When a (11-20)-oriented surface of trigonal MoWTa in P3m1 (t_film = 9.1 Å) is calculated with rev-vdW-DF2 (remark: doubtful: it includes the strain energy of another functional's geometry), the surface energy is 3.3 J/m2.